We ran r2SCAN on a Ga atom (bonded to 4 O at 1.81 to 1.86 Å) in amorphous InGaZnO4 (cooled at 270 K/ps) (defect-free, quenched sample 7) (remark: such values missed their lab check; a learned potential made the glass) and found that its ⁷¹Ga C_Q is 12.0 MHz and its quadrupolar asymmetry is 0.59.